Calculated properties

PbAu3Ba2 in Pmm2, #25
functional: PBEsol+D3(BJ)
V/N: 26.7 Å3/atom

HfNb2WO10 in P4mm
functional: DFT (PBEsol)
V/N: 14.3 Å3/atom

C15b Laves phase SnCu4Mg
functional: HSEsol
V/N: 14.1 Å3/atom

TaPtGe in P21/m
functional: r2SCAN meta-GGA
V/N: 16.2 Å3/atom

KCd2AlS4 in I-42m
functional: PET-OMat-S+D3(BJ) (machine-learned potential)
V/N: 23.7 Å3/atom

InCu4Ca in F-43m, #216, uniaxially strained by +0.75% along [001]
functional: r2SCAN meta-GGA
V/N: 15.5 Å3/atom

Au3HgY2Mg2 in I4mm, #107
functional: vdW-DF
V/N: 21.6 Å3/atom

Rb2AsOF5 in I4mm, +1% biaxial strain in the (110) plane
functional: DFT (PBEsol)
V/N: 17.7 Å3/atom

Al5As2P3 in R3m, #160, -1.5% equibiaxial strain in (0001)
functional: GFN1-xTB (tight binding)
V/N: 21.0 Å3/atom

SnPdMg5 in P4/mmm, #123
functional: r2SCAN meta-GGA
V/N: 21.1 Å3/atom

Ga4VTa3 in Cm, #8
functional: SevenNet-0 (machine-learned potential)
V/N: 15.9 Å3/atom

Sn3Mg4GeAs8 in P1, #1
functional: PET-OMAD-S (machine-learned potential)
V/N: 26.9 Å3/atom

Co9TiTa2 in P-3m1, #164, -3% equibiaxial strain in (0001)
functional: PET-MAD-S 1.6 (machine-learned potential)
V/N: 11.0 Å3/atom

GaCoFeV in F-43m, #216, +0.8% equibiaxial strain in (001)
functional: DFT (PBEsol)
V/N: 11.4 Å3/atom

SnHg2GeAs4 in I-42m, #121
functional: DFT-LDA
V/N: 26.0 Å3/atom

MgCd4Se5 in I-4m2, #119
functional: PET-OMAD-S (machine-learned potential)
V/N: 27.7 Å3/atom